We ran r2SCAN+rVV10 on V3OBr6 [C2/m, No. 12] and found that its smallest vertical gap to the next band up among states near the conduction band edge is 0.00 eV and its smallest separation ΔE_min to the next band for near-edge hole states is 0.04 eV. When ThBi2O3S2 [P4/nmm, No. 129] is calculated with r2SCAN+rVV10, the smallest vertical gap to the next band up among states near the conduction band edge is 0.00 eV, the smallest separation ΔE_min to the next band for near-edge hole states is 0.00 eV and the average effective mass of the heavier carrier is 0.24 mₑ. We ran r2SCAN meta-GGA on MoHf2Li10N8 [C2/m, No. 12] and found that its smallest vertical gap to the next band up among states near the conduction band edge is 0.02 eV, its smallest separation ΔE_min to the next band for near-edge hole states is 0.01 eV, its splitting between the spin-up and spin-down conduction band minima is 0.00 eV and its abs(Ev↑ − Ev↓) is 0.00 eV. When YBi3O2S4 [P4mm] is calculated with r2SCAN+rVV10, the smallest vertical gap to the next band up among states near the conduction band edge is 0.35 eV, the smallest separation ΔE_min to the next band for near-edge hole states is 0.09 eV and the average effective mass of the heavier carrier is 0.31 mₑ. We ran r2SCAN meta-GGA on Mn2Sr2OSe2F2 [I4/mmm, No. 139] and found that its smallest vertical gap to the next band up among states near the conduction band edge is 0.00 eV and its smallest separation ΔE_min to the next band for near-edge hole states is 0.58 eV. When Mg2P2Se6 [R-3, No. 148] is calculated with r2SCAN+rVV10, the smallest vertical gap to the next band up among states near the conduction band edge is 0.13 eV, the smallest separation ΔE_min to the next band for near-edge hole states is 0.29 eV, the splitting between the spin-up and spin-down conduction band minima is 0.00 eV, the abs(Ev↑ − Ev↓) is 0.00 eV and the average in-plane hole effective mass is 0.65 mₑ. We ran r2SCAN meta-GGA on WSi2N4 [R3m, No. 160] and found that its smallest vertical gap to the next band up among states near the conduction band edge is 2.63 eV, its smallest separation ΔE_min to the next band for near-edge hole states is 2.58 eV, its splitting between the spin-up and spin-down conduction band minima is 0.00 eV and its abs(Ev↑ − Ev↓) is 0.00 eV. We ran r2SCAN+rVV10 on MnNa2SbCl [P4/nmm, No. 129] and found that its smallest vertical gap to the next band up among states near the conduction band edge is 0.00 eV, its smallest separation ΔE_min to the next band for near-edge hole states is 0.00 eV, its splitting between the spin-up and spin-down conduction band minima is 0.00 eV and its abs(Ev↑ − Ev↓) is 0.00 eV. When FeGeSe2 [Pmn21, No. 31] is calculated with r2SCAN meta-GGA, the smallest vertical gap to the next band up among states near the conduction band edge is 0.00 eV and the smallest separation ΔE_min to the next band for near-edge hole states is 0.57 eV. When Ca5Ge5H2Br14 [P3m1, No. 156] is calculated with r2SCAN meta-GGA, the smallest vertical gap to the next band up among states near the conduction band edge is 0.05 eV, the smallest separation ΔE_min to the next band for near-edge hole states is 0.00 eV, the splitting between the spin-up and spin-down conduction band minima is 0.00 eV, the abs(Ev↑ − Ev↓) is 0.00 eV and the mean in-plane me* (r²SCAN) is 0.05 mₑ. We ran r2SCAN+rVV10 on InKCl2 [Cmcm, No. 63] and found that its smallest vertical gap to the next band up among states near the conduction band edge is 0.68 eV and its smallest separation ΔE_min to the next band for near-edge hole states is 0.99 eV. We ran r2SCAN meta-GGA on Ba2FeTaO6 [P4/mmm] and found that its smallest vertical gap to the next band up among states near the conduction band edge is 0.40 eV and its smallest separation ΔE_min to the next band for near-edge hole states is 0.96 eV.